Computed values

LDA gives a neutral Rb vacancy defect (8-fold site) in As3Rb2 (Fmmm) (30-atom cell) a calculated widest gap near the Fermi level of 0.362 eV and a calculated gap between filled and empty levels of 0.000 eV.

r2SCAN+D3(BJ) gives a neutral Se vacancy defect (site 1 of 4) in Ga5In3S4Se4 (P1) (32-atom cell) a mean outward shift of the defect site's first shell of neighbours of -0.173 Å and a largest shift of a host atom of 0.451 Å.

HSEsol+SOC predicts that the (110) surface of Zr2Pt2GaBi (I-42d) (4.5 Å film) (remark: doubtful: it includes the strain energy of another functional's geometry) has a surface energy of 1.7 J/m².

PBEsol gives the (11-20) surface of hexagonal perovskite RbCoCl3 (P63/mmc) (13.8 Å film) a surface energy of 0.2 J/m².